Computed values

compound; space group; functional; remark; mixing enthalpy with respect to P31m Hf₃Zr₃FeSe₂ and P31m Zr₃Ti₃FeSe₂ [meV atom⁻¹]
Fe₂Ti₅Zr₆HfSe₄; Cm; HSE06 hybrid DFT; doubtful: it includes the strain energy of another functional's geometry; 16.20
Hf2Zr3TiFeSe2; Cm; HSE06 hybrid DFT; doubtful: it includes the strain energy of another functional's geometry; 28.13